HSE06 gives tetragonal YTa₂Ge₂ in #139 (remark: doubtful: it includes the strain energy of another functional's geometry) a formation energy from the elements of -0.6 eV/atom.

rVV10 predicts that rhombohedral HfSnPtSe₆ in #146 (+2.4% biaxial strain in the (0001) plane) has a calculated energy band gap of 0.0 eV.

r2SCAN gives B2 RhIn (+0.8% biaxial strain in the (110) plane) (remark: without LO-TO splitting) a maximum zone-center phonon frequency (no LO-TO splitting) of 179 cm-1.

PBEsol gives tetragonal MoPt in #123 a density of states within about 0.2 eV of the Fermi energy of 0.888 states/eV per atom, a Fermi velocity averaged over the Fermi surface of 4.541 10⁵ m/s, a G_Hill of 158.7 GPa, a Young's modulus E in the Hill approximation of 405.6 GPa, a C11 of 597.9 GPa and a C12 of 105.7 GPa.

PET-OMat-S (machine-learned potential) gives tetragonal V₃W₂Al in #123 a lowest optical-branch frequency at the BZ center (negative for an imaginary mode) of 97.59 cm-1.

PBEsol+D3(BJ) gives monoclinic LaHO₂ in #11 a calculated energy band gap of 3.8 eV.

r2SCAN predicts that marcasite-type iron diselenide in #58 (+1% biaxial strain in the (010) plane) has a longest Se–neighbour distance in the first coordination sphere of 2.547 Å and an out-of-plane strain normal to (010) of -0.261 %.

LDA+SOC predicts that cubic BaSr₂Mg in #225 has a formation energy from the elements of 0.0 eV/atom.

HSEsol predicts that monoclinic Mg₂Hg₄S₃Se₃ in #10 has a calculated energy band gap of 0.0 eV.

PBEsol gives Hg2AgAlS4 in I-42m a crystal density of 5.998 g cm⁻³, a mean nearest-neighbor separation of 2.369 Å, a cell length a of 5.756 Å, a c-axis length of 11.10 Å and an avg. NN distance at the Hg site (4 neighbors) of 2.544 Å.

TASK gives rhombohedral ordered In₀.₂Ga₀.₈P₀.₄As₀.₆ in #160 a hole effective mass (harmonic mean over directions) of 0.190 m_e.

PBEsol gives rhombohedral ordered MgSe₀.₅Te₀.₅ in #160 (-3.6% biaxial strain in the (0001) plane) a calculated min. direct gap of 1.459 eV.

PBEsol gives hexagonal YPt₃B₂ in #191 (remark: without LO-TO splitting) a maximum zone-center phonon frequency (no LO-TO splitting) of 564 cm-1.

r2SCAN+D3(BJ) gives monoclinic Mo₃S₃Se₂Te in #8 (+1.5% biaxial strain in the (001) plane) a cell length a of 17.19 Å, a unit-cell parameter b of 3.324 Å, a c-axis length of 6.730 Å, a crystal density of 6.030 g cm⁻³, a mean nearest-neighbor separation of 2.471 Å and a minimum distance from S to its nearest neighbors of 2.399 Å.

rSCAN predicts that cubic RhSn₂ in #225 has a formation energy from the elements of -0.4 eV/atom.

LDA predicts that Ni2Ga2Ge in C2/m has an atomic volume of 13 Å3/atom.

r2SCAN predicts that hexagonal IrZnIn₂ in #194 has an atomic volume of 18 Å3/atom.

Tersoff (force field) predicts that β-beryllium oxide (-1.2% biaxial strain in the (001) plane) has a strain-induced change in total energy of 4.370 meV per atom and an avg. in-plane stress (+ = tension) of -7.481 GPa.

r2SCAN predicts that SrAu5 in P6/mmm has an electrical resistivity at 300 K of 15 μΩ-cm.

r2SCAN gives Pb2MgSnTe4 in P2/m (remark: doubtful) an electron effective mass m* of 0.23 m_e.

HISS predicts that LiGaSiSe4 in I-4 has a calculated min. direct gap of 4.181 eV.

PET-OMAD-S (machine-learned potential) gives hexagonal RbScTe₂ in #194 a bulk elastic modulus of 32 GPa.

r2SCAN gives SnPb2S2I2 in C2/m a formation energy from the elements of -0.7 eV/atom.

HSE06 gives CdCl3 in C2 a formation energy from the elements of -0.8 eV/atom.